Computed values

BiSbOS2 (P4/nmm) was studied in r2SCAN+rVV10, where its calculated monolayer band gap equals 0.51 eV and its calculated monolayer band gap with spin-orbit coupling equals 0.37 eV.
Sn3S2Cl2 (C2/m) was studied in HSE06 hybrid DFT, where its calculated monolayer band gap equals 2.59 eV.
AgBSe2 (P21) was studied in r2SCAN+rVV10, where its calculated monolayer band gap equals 1.66 eV and its calculated minimum vertical band gap of the free-standing layer equals 1.83 eV.
AlSbSe3 (Cmc21) was studied in HSE06 hybrid DFT, where its calculated monolayer band gap equals 2.26 eV.
PdSe2Cl2 (C2/m) was studied in HSE06 hybrid DFT, where its calculated monolayer band gap equals 0.58 eV.
C10H6CaN4O4 (I41/amd) was studied in HSE06 hybrid DFT, where its calculated monolayer band gap equals 4.47 eV.
Within r2SCAN+rVV10, Ca2Ni (C2/m) is found to have a calculated monolayer band gap of 0.00 eV.
WO2Cl2 (Pmc21) was studied in HSE06 hybrid DFT, where its calculated monolayer band gap equals 3.27 eV.
Within HSE06 hybrid DFT, Cu2PtBr6 (R-3) is found to have a calculated monolayer band gap of 1.83 eV.
AuVO4 (Cc) was studied in HSE06 hybrid DFT, where its calculated monolayer band gap equals 3.15 eV.
HfS3 (P21/m) was studied in HSE06 hybrid DFT, where its calculated monolayer band gap equals 2.00 eV.
Within HSE06 hybrid DFT, Ra(OH)At·4H2O (P-1) is found to have a calculated monolayer band gap of 4.49 eV.
Within HSE06 hybrid DFT, AuO (C2/m) is found to have a calculated monolayer band gap of 1.04 eV.
Within HSE06 hybrid DFT, NbIrSe4 (Cm) is found to have a calculated monolayer band gap of 1.01 eV.
Within HSE06 hybrid DFT, PdSeO3 (C2/m) is found to have a calculated monolayer band gap of 1.94 eV.
InAsTe3 (P21/m) was studied in HSE06 hybrid DFT, where its calculated monolayer band gap equals 0.36 eV.
Within HSE06 hybrid DFT, Zn2(TeO3)Cl2 (Pccn) is found to have a calculated monolayer band gap of 5.13 eV.
Mn3PSe8 (R-3m) was studied in HSE06 hybrid DFT, where its calculated monolayer band gap equals 0.00 eV.
Within r2SCAN+rVV10, RbTlPuSe3 (P21/m) is found to have a calculated monolayer band gap of 0.51 eV, a calculated minimum vertical band gap of the free-standing layer of 0.60 eV and a calculated monolayer band gap with spin-orbit coupling of 0.40 eV.
Sc2OCl3 (C2/m) was studied in HSE06 hybrid DFT, where its calculated monolayer band gap equals 1.66 eV.
KH7C3O3 (C2/m) was studied in HSE06 hybrid DFT, where its calculated monolayer band gap equals 4.99 eV.
Within r2SCAN+rVV10, MnZrSe4 (C2/m) is found to have a calculated monolayer band gap of 0.00 eV.
CrCl2F (Immm) was studied in HSE06 hybrid DFT, where its calculated monolayer band gap equals 3.87 eV.
NpCl2F2 (P-1) was studied in HSE06 hybrid DFT, where its calculated monolayer band gap equals 3.35 eV.